Computed values

| Formula | Case | Theory | Remark | Result |
|---|---|---|---|---|
| a-InGaZnO$_{4}$ (low density, 4.75 g/cc) | Zn atom (bonded to 4 O at 1.89 to 2.10 Å), quenched structure 8, no defects | LAK on r2SCAN geometries | such values missed their lab check; a learned potential made the glass | nuclear quadrupole coupling constant C_Q of ⁶⁷Zn -21.2 MHz |
| amorphous 5:1:6 indium-gallium-zinc oxide | Zn atom (bonded to 5 O; 3.18 Å from the defect) at interstitial H (charge -1; as H on metal; nearest metals In at 1.9 Å, Zn at 1.9 Å, Zn at 2.4 Å, In at 2.5 Å and Ga at 3.2 Å) | LAK on r2SCAN geometries | such values missed their lab check; a learned potential made the glass; usually not the lowest form at this charge | nuclear quadrupole coupling constant C_Q of ⁶⁷Zn -19.5 MHz |
| amorphous In-Ga-Zn oxide (In:Ga:Zn = 1:1:4) | Zn atom (bonded to 5 O; 2.35 Å from the defect) at interstitial H (charge +1; as a hydroxyl; nearest metals Zn at 2.3 Å, Zn at 2.4 Å, Zn at 2.4 Å, In at 2.5 Å and Zn at 2.6 Å) | r2SCAN meta-GGA | such values missed their lab check; a learned potential made the glass; includes a lasting rearrangement of the glass; the sign means little, as η is near 1 | nuclear quadrupole coupling constant C_Q of ⁶⁷Zn 12.3 MHz; electric field gradient asymmetry parameter 0.98 |
| amorphous In-Ga-Zn oxide (In:Ga:Zn = 4:2:3) | Zn atom (bonded to 4 O at 1.91 to 2.06 Å), defect-free, quenched sample 2 | r2SCAN with semicore states | such values missed their lab check; a learned potential made the glass | nuclear quadrupole coupling constant C_Q of ⁶⁷Zn 26.6 MHz |